First-principles data

[DFT-r2SCAN] Rh7Sn3 (space group C2/m, monoclinic) (remark: metallic, and in good metals electrons carry most of the heat): bulk over shear modulus = 2.50, longitudinal sound speed = 5.26 km/s, transverse sound speed = 2.69 km/s, mean sound speed = 3.01 km/s, Debye temperature = 360 K, minimum lattice thermal conductivity = 0.95 W/(m K)